We ran r²SCAN on HSE06 geometries on the N-Au pair (NSi–AuSi) in diamond cubic Si (charge state 0, S = 1, approximately C_3v symmetry) (remark: the ground state is unsure) and found that its total spin population on the Au atoms is 0.37 electrons, its total spin population on the N atoms is 0.01 electrons and its total spin population on the Si atoms is 1.61 electrons.
When an Au interstitial (Au_i) in alpha-quartz SiO2 (space group P3_221) (0 charge state, S = 1/2, symmetry close to C1) is calculated with DD-PBE0 on HSE06 geometries (remark: this charge is never the stable one), the total spin population on the Au atoms is 0.43 electrons, the total spin population on the O atoms is 0.47 electrons and the total spin population on the Si atoms is 0.10 electrons.
When Au substituting for Ga (AuGa) in ZnGaInO4 (space group P2/m) (Ga/Zn order: rows, defect charge: +1, electron spin S: 1/2, approx. point group: Cs) is calculated with PBEsol on HSE06 geometries, the total spin population on the Au atoms is 0.23 electrons, the total spin population on the Ga atoms is 0.00 electrons, the total spin population on the In atoms is 0.00 electrons, the total spin population on the O atoms is 0.70 electrons and the total spin population on the Zn atoms is 0.07 electrons.
We ran HSE06 on an Au interstitial (Au_i) in β-Si3N4 (spin-1/2 center with charge -2, near-Cs symmetry) (remark: this charge is never the stable one) and found that its total spin population on the Au atoms is 0.09 electrons, its total spin population on the N atoms is 0.37 electrons and its total spin population on the Si atoms is 0.54 electrons.
We ran PBEsol on HSE06 geometries on Au substituting for Zn (AuZn) in zincite (ZnO) (spin-1/2 center with charge +2, near-Cs symmetry) and found that its total spin population on the Au atoms is 0.15 electrons, its total spin population on the O atoms is 0.72 electrons and its total spin population on the Zn atoms is 0.13 electrons.
We ran HSE06 on an Au interstitial (Au_i) in monoclinic HfO2 (q = +2, S = 1/2, approximately Ci symmetry) (remark: this charge is never the stable one) and found that its total spin population on the Au atoms is 0.45 electrons, its total spin population on the Hf atoms is -0.02 electrons and its total spin population on the O atoms is 0.57 electrons.